Calculations on SSe5Sn2Ti in Cm with LDA yield a mean density of states in a window of roughly ±0.2 eV centred on EF of 0.319 states/eV per atom.
Calculations on the (100) surface of IrO2 in P42/mnm (11.3 Å film) with LDA yield a mean density of states in a window of roughly ±0.2 eV centred on EF of 0.807 states/eV per atom.